orthorhombic SrCa2Ga4 (space group Immm, orthorhombic), +1.2% biaxial strain parallel to (001) | r2SCAN+D4 | near-Fermi-level density of states (DOS, window half-width ≈ 0.2 eV): 0.548 states/eV per atom | strain energy: 2.202 meV per atom | average in-plane normal stress (+ tensile, − compressive): 0.979 GPa
Cs2Na3LiP2 (space group Pm) | HSE06 hybrid DFT | enthalpy of formation: -0.36 eV/atom
orthorhombic VFeRhPt (space group Pmmm, orthorhombic), under uniaxial strain of +0.5% in the [001] direction | GGA-PBEsol (remark: doubtful) | lowest q = 0 optical phonon frequency ν_opt (minus sign if imaginary): 104.5 1/cm
tetragonal zinc aluminum telluride (ZnAl2Te4) (space group P-42m, tetragonal) | PET-MAD-S 1.6 (machine-learned potential) | enthalpy of formation: -0.59 eV/atom
FeCuC5N6O (space group I4mm), +1.2% biaxial strain in the (001) plane | HSE06 hybrid DFT (remark: without LO-TO splitting) | highest-frequency Γ mode without LO–TO splitting: 2313 1/cm
Ag2Al2SSe3 (space group C2) | r2SCAN+D3(BJ)-ATM | computed Eg (direct): 1.971 eV
trigonal CsK2I3 (space group P-3m1, trigonal) | WC | computed electronic band gap: 3.86 eV
trigonal MoSi5Sn6 (space group P3m1, trigonal) | r2SCAN meta-GGA | degree of spin polarisation around EF: 33.68 %